Calculated properties

- Na3Ca2TaO6 in Fddd, S substituting for O (site 1 of 2), 1 in 12: B3LYP theoretical largest E_g near the Fermi energy 5.000 eV, theoretical occupied-unoccupied gap 5.000 eV
- ZrTi2TaN4 in P2/m, V substituting for Ta, 1 in 4: r²SCAN ΔE_sub -0.5 eV
- InGa3PAs3 in P3m1, selenium substituting for phosphorus (Se_P), 1-in-4 replacement: LDA (remark: doubtful: it includes the strain energy of another functional's geometry) ΔE_sub 0.2 eV
- Pd2TeSe6 in P-31m, (0001) surface, 19.4 Å thick film: HISS (remark: doubtful: it includes the strain energy of another functional's geometry) E_surf 0.1 J/m2
- PtPdCu6 in P4/mmm, nickel substituting for palladium (Ni_Pd), 1-in-4 replacement: r²SCAN density of electronic states g(E) within roughly 0.4 eV on either side of the Fermi level 0.446 states/eV per atom
- Na4CdAs2 in R-3m, (11-20) surface, 10.2 Å film: r2SCAN+D3(BJ) (remark: doubtful: it includes the strain energy of another functional's geometry) E_surf 0.5 J/m2
- Zn2GeSiN4 in I-4, bismuth substituting for germanium (Bi_Ge), 1-in-4 replacement: DD-RSH-CAM (remark: doubtful: the run may have ended in a false, metastable or unconverged electronic or spin state) theoretical largest E_g near the Fermi energy 1.754 eV, theoretical occupied-unoccupied gap 0.000 eV, net spin magnetization integrated over the cell 0.500 μ_B, maximum local spin moment 0.097 μ_B
- VZnHgGa in Pmmm: r2SCAN+SOC density of electronic states g(E) within roughly 0.4 eV on either side of the Fermi level 0.454 states/eV per atom, enthalpy of mixing ΔH_mix from the P4/mmm end members VZn2Ga and VHg2Ga 11.48 meV atom⁻¹
- RbHgBr3 in C2/m, (001) surface, 15.3 Å film: HSE06 theoretical smallest direct gap 3.587 eV
- NbWMo2 in Immm, (1 0 0) surface, 6.3 Å thick film: PBEsol work function Φ 4.1 eV
- MgVO3 in Cmcm: TM net magnetization 0.2 μB/atom
- GaAl5N4P2 in P3m1, neutral interstitial gallium (Ga_i), 36-site supercell, all Δμ = 0 relative to the elemental phases: AM05 (remark: doubtful: it includes the strain energy of another functional's geometry) defect formation energy 3.1 eV
- HfGe2 in P6_222: HSE06 theoretical bandgap energy 0.0 eV [expt.: HfGe2 (Cmcm): band gap = 0 eV (a metal, no gap)]
- MgPt2Ni in P4/mmm, neutral Pt-on-Ni antisite, 32-atom cell: PBEsol density of electronic states g(E) within roughly 0.4 eV on either side of the Fermi level 0.914 states/eV per atom, spin polarization around the Fermi energy -9.14 %, net spin magnetization integrated over the cell 4.236 μ_B, maximum local spin moment 0.494 μ_B
- MgPdGa in Pnma, (1 0 0) surface, 11.6 Å thick film: MGGAC density of electronic states g(E) within roughly 0.2 eV on either side of the Fermi level 0.390 states/eV per atom
- AuSn2 in C2/c, (0 0 1) surface, 6.4 Å thick film: vdW-DF2 (remark: doubtful: it includes the strain energy of another functional's geometry) E_surf 0.3 J/m2
- In2PAs in P-6m2, (11-20) surface, 9.7 Å thick film: MS-B86bl (remark: doubtful: it includes the strain energy of another functional's geometry) E_surf 0.4 J/m2
- Zn8Se3Te5 in Cm, neutral selenium on the tellurium site (Se_Te) (site 3 of 5), 32-site supercell, all Δμ = 0 relative to the elemental phases: r2SCAN-L (remark: doubtful: it includes the strain energy of another functional's geometry) defect formation energy -0.6 eV
- In4Ga3P3As4 in Cm: HSE06 theoretical largest E_g near the Fermi energy 0.689 eV, theoretical occupied-unoccupied gap 0.689 eV
- BaPbO2 in Pmc2_1: r2SCAN+D3(BJ) theoretical bandgap energy 2.0 eV
- Si4GeSn3 in R3, neutral tin on the germanium site (Sn_Ge), calculated in a cell of 32 atoms: SCAN density of electronic states g(E) within roughly 0.4 eV on either side of the Fermi level 0.241 states/eV per atom
- Ti2PdN in R-3m, (11-20) surface, 8.8 Å thick film: PBEsol E_surf 2.2 J/m2
- AgInZrTe3 in P2_1/m: r²SCAN θ_D^el 161.7 K
- In7As2Sb5 in P1, Cd substituting for In (site 1 of 7), 1 in 14: r²SCAN cell parameter a 4.491 Å, cell length b 10.21 Å, lattice parameter c 11.17 Å, average nearest-neighbor distance at the 4-coordinate dopant site 2.793 Å, ΔV/V (per-atom volumes) -0.573 %